compound; case; theory; activation energy from the adsorbed reactant [eV]
reaction Pt(acac)* → Pt* + acac* on Pt(111); acac: acetylacetonate; RPBE//rev-vdW-DF2; 1.49
the reaction CH2CNHCH2* → CH2CNHCH* + H* on Co/Si-terminated CoSi(100); -; RPBE//rev-vdW-DF2; 0.53